DFT results

Within HSE, the (110) surface of Fr2NaInF6 [Fm-3m] (12.7 Å film) is found to have a mean distance to the nearest neighbour of 2.302 Å, a distance between the film's outermost nuclei of 12.22 Å and a shortest distance between two atoms of 2.030 Å.
Within r²SCAN, a (10$\bar{1}$1)-oriented rhombohedral Ag$_2$CuAl$_2$ surface [R$\bar{3}$m] (film thickness 9.9 Å) is found to have a mean distance to the nearest neighbour of 2.528 Å, a distance between the film's outermost nuclei of 8.911 Å and a shortest distance between two atoms of 2.433 Å.
a (010)-oriented orthorhombic In$_2$SnTeO$_8$ surface [Cmmm] (film thickness 10.5 Å) was studied in r²SCAN, where its electron affinity equals 6.00 eV.
Within SOGGA, the (110) surface plane of tetragonal cobalt monoboride (CoB) [I4$_1$/amd] (film thickness 5.2 Å) (remark: doubtful: it includes the strain energy of another functional's geometry) is found to have a surface energy of 2.77 J/m2.
The (10-10) surface of Sc3Pd2In3 [P-62m] (19.2 Å film) was studied in HISS, where its work function equals 3.67 eV.
monoclinic Sr$_4$AsPClBr [P2/m] was studied in LDA, where its shear modulus (Hill average) equals 23.09 GPa, its Young's modulus (Hill average) equals 57.59 GPa, its Poisson's ratio (Hill average) equals 0.247, its longitudinal speed of sound in a polycrystal equals 4.116 km/s, its transverse speed of sound in a polycrystal equals 2.385 km/s and its elastic Debye temperature equals 255.8 K.
Within r²SCAN, a (11-20) film of VTlF2 (about 10 Å thick (on the ordered crystal's own axes)) is found to have a net moment of 0.76 μB/atom.
Within HSE, a neutral Ca$_{\mathrm{i}}$ center in tetragonal Ca$_6$As$_3$O$_2$ [I4/mmm] (33-atom host supercell) is found to have a density of states within about 0.4 eV of the Fermi level of 0.310 states/eV per atom.
A two-dimensional structure of monoclinic silicon ditelluride (SiTe$_2$) [P2$_1$/c] (2-layer-thick film) was studied in PBEsol+D3(BJ), where its theoretical band gap equals 1.28 eV.
A Ti$_{\mathrm{Hf}}$ center (6-fold site) in tetragonal Hf$_5$Si$_4$ [P4$_1$2$_1$2] (substitution level 1/20) was studied in r²SCAN, where its lattice constant a equals 7.018 Å, its lattice constant c equals 12.80 Å, its mean distance from the doped site to its 6 nearest neighbours equals 2.606 Å and its change in volume per atom equals -0.800 %.
Within r2SCANh, trigonal KGeVCl$_6$ [P312] is found to have a theoretical widest gap near the Fermi level of 2.722 eV, a theoretical gap between filled and empty levels of 0.823 eV and a largest spin moment on one atom of 2.178 μB.
Within MACE-MPA-0 (machine-learned potential), monoclinic Pd$_2$Pt$_2$Ni$_4$SiGe$_3$ [Pm] is found to have a volume of 13.7 Å³/atom.
A neutral Ga vacancy (site 6 of 7) in Ga7PAs6 [Cm] (42-atom cell) was studied in LDA (remark: doubtful), where its net spin moment of the cell equals 0.140 μB and its largest spin moment on one atom equals 0.028 μB.
Within GGA-PBEsol, tetragonal NbSn$_2$ [I4/mcm] is found to have a density of states within about 0.4 eV of the Fermi level of 0.608 states/eV per atom, a shear modulus (Hill average) of 55.65 GPa, a Young's modulus (Hill average) of 142.3 GPa, an elastic constant C11 of 175.9 GPa, an elastic constant C12 of 65.55 GPa and an elastic constant C13 of 76.07 GPa.
Within r²SCAN, Au substituting for Ir in CoIrSi4 [P4/mmm] (1 in 4) is found to have a density of states within about 0.4 eV of the Fermi level of 0.262 states/eV per atom.
Co4Pt [I4/m] was studied in PBEsol+SOC, where its density of states within about 0.2 eV of the Fermi level equals 1.117 states/eV per atom, its largest spin moment on one atom equals 1.654 μB and its largest orbital moment on one atom, in size equals 0.073 μB.